Calculated properties

Crystal, Symmetry, System, Functional, Result, lab value
rubidium niobate (RbNbO₃), "P4mm, #99", (110) surface plane, r²SCAN, E_vac − E_VBM 6.28 eV, -
BaCoO₂, "P3₁21, #152", -, "r²SCAN with the gap of HSE06, with independent particles", thin-film extinction coefficient (k) at λ = 365 nm 0.30; Re(ñ) of the film at 365 nm 2.33, -
Y5As4S, Immm, (010) surface, r²SCAN, work function φ 3.28 eV, -
Ca₂LaAgF₈, "P4/mmm, #123", -, r²SCAN, atomic volume 14.6 Å³ per atom, -
luzonite Ga3AlAs4, P-43m, -, r²SCAN, volumetric mass density 4.88 g cm⁻³; decomposition energy ΔE_d (compound minus competing phases) 3 meV atom⁻¹; cohesive energy per atom 3.44 eV per atom, -
TiTa₂Mo, "F4̄3m, #216", -, r²SCAN, modulus of elasticity in shear 45 GPa; elastic modulus 126 GPa, -
In₃AsTe₆, "P1̄, #2", -, r²SCAN, ε_∞ (r2SCAN) 13.93, -
B2 cobalt aluminide, -, -, r²SCAN, K_0 177 GPa, bulk modulus 162 GPa (CsCl type)